According to r2SCAN molecular dynamics, one impact of a neutral 50 eV Ar atom on Br-passivated 2×1 Si(100) surface with each dimer atom capped by a single Br (incident at 55° from the normal, on a line that passes 1.80 Å from Br 2.1 Å above the top and 1.84 Å from Br 2.1 Å above the top, slab at 0 K) (remark: not checked against measurements; one trajectory, not a mean) has a number of the slab's bonds left broken of 0.00.